First-principles data

We ran GGA-PBEsol on Sc2Ni5RhB4 in Cmmm (remark: doubtful: the cell and its end members may not have kept one structure) and found that its mixing energy relative to ScRh3B2 and ScNi3B2 in the P6/mmm structure is -3.217 meV per atom.